| Formula | Space group | System | Theory | Result |
|---|---|---|---|---|
| NbWCoAl6 | P2 | - | vdW-DF2 | DOS within ~0.2 eV of EF 0.516 states/eV per atom |
| Ag8Ni | I4/mmm | biaxially strained by -1.5% in the (001) plane | MVS | DOS within ~0.2 eV of EF 0.320 states/eV per atom |
| Fe3CoPt4 | C2/m | - | mBEEF | DOS within ~0.2 eV of EF 0.452 states/eV per atom; spin polarization near the Fermi level -34.97 %; maximum local spin moment 3.287 μ_B |
| AgCu2Al4 | R-3m | at 6 GPa | DFT (LDA) | DOS within ~0.2 eV of EF 0.273 states/eV per atom |
| InTe | Fm-3m | +2% uniaxial strain along [110] | r2SCAN+D3(BJ) | DOS within ~0.2 eV of EF 0.457 states/eV per atom; ⟨vF⟩ 9.816 10⁵ m/s; total energy per atom referenced to zero strain 1.523 meV/atom; uniaxial normal stress (compression negative) 0.842 GPa |
| Ta2Cu2C | R-3m | - | BEEF-vdW | DOS within ~0.2 eV of EF 0.355 states/eV per atom |
| FeCo2Pb | Fm-3m | - | r2SCAN+SOC | DOS within ~0.2 eV of EF 0.179 states/eV per atom; maximum local spin moment 3.161 μ_B; maximum absolute site-resolved orbital moment m_orb 0.063 μ_B |
| MnNi6Ga | P-6m2 | - | r2SCAN+rVV10 | DOS within ~0.2 eV of EF 0.729 states/eV per atom; spin polarization near the Fermi level -47.89 %; maximum local spin moment 3.660 μ_B |
| SrAg4Ge3 | P4/mmm | on the lattice of SrZn4Ge3 | r2SCAN+D3(BJ) | DOS within ~0.2 eV of EF 0.335 states/eV per atom |
| HfAu4Zn | F-43m | - | DFT-PBEsol | DOS within ~0.2 eV of EF 0.422 states/eV per atom; shear modulus (VRH average) 32.34 GPa; VRH-averaged elastic modulus E 90.78 GPa; elastic tensor component C11 176.7 GPa; elastic tensor component C12 146.6 GPa; elastic tensor component C44 53.65 GPa |
| γ-TiCu | P4/nmm | +2.25% shear strain between [001] and [100] | DFT-r2SCAN | DOS within ~0.2 eV of EF 0.580 states/eV per atom; ⟨vF⟩ 3.850 10⁵ m/s; total energy per atom referenced to zero strain 1.928 meV/atom; shear stress τ 1.966 GPa |
| LaFeSn2 | Cmcm | - | DFT-r2SCAN | DOS within ~0.2 eV of EF 0.526 states/eV per atom; spin polarization near the Fermi level -41.17 %; maximum local spin moment 2.632 μ_B |